First-principles data

P63/mmc RhTe(10-10) contact on Fm-3m GeTe(100) by r2SCAN+rVV10 with HSE06 band edges (remark: this method failed a lab check: a barrier's change between two metals on one substrate) → n-type SBH 0.61 eV, p-type SBH -0.33 eV
Fm-3m ZrN(100) on Fd-3m Ge(100) by r2SCAN+rVV10 with HSE06 band edges (remark: this method failed a lab check: a barrier's change between two metals on one substrate) → n-type SBH 0.87 eV, p-type SBH -0.20 eV
Ga2AsSb(110) covered by Tm by r2SCAN with HSE06 band edges (remark: this method failed a lab check: a barrier's change between two contacts on one III–V crystal; this method failed a lab check: a barrier's change between two nitrides or other such compounds on Si or Ge; 4f levels left out) → n-type SBH 0.06 eV, p-type SBH 0.35 eV
InAlP2(001) covered by YPd3 by r2SCAN with HSE06 band edges (remark: this method failed its lab check) → n-type SBH 1.14 eV, p-type SBH 1.09 eV
P63/mmc WB2(0001) contact on P21/c Ca3WO6(010) by r2SCAN+rVV10 with HSE06 band edges (remark: this method failed a lab check: a barrier's change between two metals on one substrate) → n-type SBH 0.47 eV, p-type SBH 4.15 eV
As_(Ge,Si) at the NiSi0.5Ge0.5(10-1)/Si0.5Ge0.5(111) interface, 1.88×10¹⁴/cm² by hybrid DFT (HSE06) (remark: an idealized interface; the same calculation in r2SCAN failed its lab check) → ΦBn 0.54 eV, Schottky barrier height to p-type material, φBp 0.38 eV
GaN(000-1) covered by OsB2 by r2SCAN with HSE06 band edges (remark: this method failed its lab check) → n-type SBH 0.50 eV, p-type SBH 2.66 eV
F-terminated diamond(111) covered by YCu2 by r2SCAN with HSE06 band edges (remark: this method failed its lab check) → n-type SBH 0.36 eV, p-type SBH 4.93 eV
P63/mmc Hf3Al3C5(0001) contact on P-3m1 La2O3(0001) by r2SCAN+rVV10 with HSE06 band edges (remark: this method failed a lab check: a barrier's change between two metals on one substrate) → n-type SBH 0.41 eV, p-type SBH 4.86 eV
monolayer MoSe2 on PdBi2 by r2SCAN+rVV10 with HSE06 band edges (remark: this method failed a lab check: a barrier's change between two contacts, against spectra) → n-type SBH 0.411 eV, p-type SBH 1.394 eV
a-Hf0.8Si0.2O2 on monolayer WSe2 by r2SCAN with hybrid band edges (remark: a learned potential made the glass; this method failed its lab check) → barrier height for electrons going from WSe2 to Hf0.8Si0.2O2 1.474 eV, barrier height for holes going from WSe2 to Hf0.8Si0.2O2 3.362 eV
α-Ga2O3(0001) covered by TaPt2 by r2SCAN with HSE06 band edges (remark: this method failed its lab check) → n-type SBH 0.75 eV, p-type SBH 3.87 eV